{"formula": "monoclinic HfO2", "case": "Ca–Ta defect pair (CaHf–TaHf), charge -2, spin 1/2, about C1 symmetry, nucleus: Ca with 7 O at 2.21 to 2.42 Å, part of the defect, 3.28 Å from the atom with the most spin", "xc": "r2SCAN on HSE06 geometries", "eQV_zz/h for ⁴³Ca [MHz]": -1.56, "atomic spin population (Voronoi partitioning) [electrons]": 0.001}
{"formula": "AlN", "case": "Ca–Ca defect pair (CaAl–CaAl), charge +1, spin 3/2, about C1 symmetry, nucleus: Ca with 5 N at 2.16 to 2.73 Å, part of the defect, 2.28 Å from the atom with the most spin", "xc": "DD-PBE0 on HSE06 geometries", "remark": "the ground state is unsure", "eQV_zz/h for ⁴³Ca [MHz]": 3.44, "atomic spin population (Voronoi partitioning) [electrons]": 0.064}